Simulation summary

- Sc2Au2Zn3 (C2/m), (100) surface, 13.2 Å film: r2SCAN+rVV10 surface energy 1.62 J/m2
- ScI3 (R-3, #148), two-dimensional (2D) nanosheet, 1L nanosheet: HISS electron affinity 3.53 eV
- AlInAsSb (Pm, #6), Se at the Sb position (Se_Sb) (next to 1 Al and 3 In), 1 out of 6: DFT (r2SCAN) lattice constant a 7.503 Å, lattice constant b 4.331 Å, lattice constant c 10.59 Å, mean distance from the doped site to its 4 nearest neighbours 2.699 Å, change in volume per atom -0.442 %
- H4MnPO5F (P-1, #2), neutral H vacancy (V_H) (site 2 of 4), periodic cell with 24 atoms: LDA+U net spin moment of the cell 9 μB, largest spin moment on one atom 4.654 μB
- MnIn2TeO8 (Cmmm, #65): HLE17 largest spin moment on one atom 3.120 μB
- ZrGeSeTe3 (Cmc2_1, #36): DFT (LDA) theoretical widest gap near the Fermi level 0.365 eV, theoretical gap between filled and empty levels 0.365 eV
- Cu2SnBr6 (R-3): PET-OMAD-S+D3(BJ) (machine-learned potential) energy of formation -0.67 eV/atom
- CuPt4 (I4/m, #87): DFT (PBEsol) density of states within about 0.4 eV of the Fermi level 1.103 states/eV per atom, shear modulus (Hill average) 71.43 GPa, Young's modulus (Hill average) 196.6 GPa, elastic constant C11 336.9 GPa, elastic constant C12 214.3 GPa, elastic constant C13 238.9 GPa